DFT results

* zirconium germanate (ZrGeO4) (P4/nbm, No. 125), +1% (001) biaxial strain: HSE06 (remark: doubtful) CBM effective mass 1.21 m0
* Cs3RbSe2 (Ibam, No. 72): SevenNet-0+D3(BJ) (machine-learned potential) volume per atom 47.6 A^3/atom
* C8H10 (Pbca, No. 61), -3% (100) biaxial strain: rVV10 lowest zone-centre optic mode frequency (negative when imaginary) 19.28 cm^-1
* Hf5Pt3 (P-4m2, No. 115): PET-MAD-S 1.6 (machine-learned potential) lowest zone-centre optic mode frequency (negative when imaginary) 49.39 cm^-1
* WMo3SSe7 (P3m1, No. 156): rVV10 volume per atom 21.0 A^3/atom
* Y5ScAl2O2 (Amm2, No. 38): LDA density of states within about 0.2 eV of the Fermi energy 0.736 states/eV per atom
* PbHfSiO5 (C2/c, No. 15), +1.5% (100) biaxial strain: r²SCAN (remark: doubtful) total energy per atom referenced to zero strain 5.472 meV/atom
* Sn4H8N2S2 (C2/c), +1% biaxial strain in the (001) plane: r2SCAN+rVV10 CBM effective mass 0.66 m0
* WInO4 (P-3m1, No. 164), -1% (10-10) biaxial strain: HSE06 unit-cell edge length c 7.495 angstrom, crystallographic density Dx 5.359 g/cm^3, mean nearest-neighbour distance 1.897 angstrom, shortest W–neighbor distance in the first coordination shell 1.736 angstrom, maximum distance from W to its first-shell neighbors 1.792 angstrom, lattice strain perpendicular to the (10-10) planes 0.662 %
* Li3MgPt4Zn4 (Cm): r²SCAN crystallographic density Dx 10.80 g/cm^3, mean nearest-neighbour distance 2.625 angstrom, unit cell dimension a 5.661 angstrom, cell length b 8.618 angstrom, unit-cell edge length c 6.996 angstrom, conventional unit cell angle β 101.6 degrees
* MgCdSe2 (P-4m2, No. 115): r²SCAN calculated band-gap energy 2.05 eV
* B2Cl3I3 (P-6, No. 174), under 1 GPa: SevenNet-l3i5+D3(BJ) (machine-learned potential) volume per atom 30.4 A^3/atom
* Co3Ga2Al (P4/mmm): PBEsol volume per atom 11.4 A^3/atom
* Hf5Os4Co (P4/mmm): LDA density of states within about 0.2 eV of the Fermi energy 0.401 states/eV per atom
* Nb2CS2 (R-3m, No. 166): LDA density of states within about 0.2 eV of the Fermi energy 0.321 states/eV per atom
* Rb2SI4 (I4/mmm, No. 139): HSEsol CBM effective mass 0.47 m0
* LuIBr (P21/m, No. 11): HSE06+D3(BJ) density of states within about 0.2 eV of the Fermi energy 0.421 states/eV per atom
* CuInSn6 (R-3), -3.6% uniaxial strain along [1-100], other dimensions held: r2SCAN+SOC density of states within about 0.2 eV of the Fermi energy 0.466 states/eV per atom
* Rb2NaCoH6 (P-3m1, No. 164), +3.6% shear, axes [0001] and [1-100]: mBJ median energy of optical transitions 9.866 eV
* TiWNiSi3 (Amm2): r²SCAN volume per atom 13.5 A^3/atom
* Mn5Ir (Cmmm, No. 65): optB86b-vdW calculated band-gap energy 0.00 eV
* SrCa4MgS6 (C2/m, No. 12): HSE06 ΔHf -2.14 eV per atom
* Zn5S3Se2 (R3m): PBEsol directionally averaged hole effective mass (harmonic mean) 0.352 m0
* BaZnCd6 (P4/mmm, No. 123), +2% (110) biaxial strain: PET-MAD-S 1.6 (machine-learned potential) total energy per atom referenced to zero strain 3.785 meV/atom, ⟨σ∥⟩ (tension positive) 1.157 GPa